Ta3Ti (Fm-3m, cubic), neutral H_i center, supercell of 32 atoms, under titanium-rich conditions; PET-OMAD-S (machine-learned potential); formation energy E_f -0.53 eV
α-cristobalite SiO2 (P41212, tetragonal), (100) face, t_film = 5.1 Å; optB86b-vdW; E_vac − E_CBM 3.15 eV; vs experimental value: SiO2 (amorphous): electron affinity = 0.9 eV (298 K)
β-Ag2Te (P21/c), (010) surface, 6.6 Å film; r²SCAN (remark: doubtful: it includes the strain energy of another functional's geometry); specific surface energy 0.26 J m⁻²
Ca2Au2Pb (P4/mbm), (100) surface, 7.8 Å film; PBE+D3; calculated band gap 0.00 eV
ReAg2Cl6 (R-3), neutral Ag vacancy, 36-atom cell; rVV10 (remark: not the ground state); net spin magnetic moment per cell 11 μB; max. atomic spin moment m_s 1.632 μB
CSi4 (C2/m); PBE; unit-cell edge length a 7.002 Å; b-axis length 2.565 Å; c-axis length 16.17 Å; angle between the a and c axes of the conventional cell 101.5 degrees
Al4SbAs3 (P-43m); r²SCAN; E_form -0.51 eV per atom
SnPtS2Te2 (Cm), neutral Pt vacancy, 24-atom cell; PBE (remark: doubtful); net spin magnetic moment per cell 0.272 μB; max. atomic spin moment m_s 0.052 μB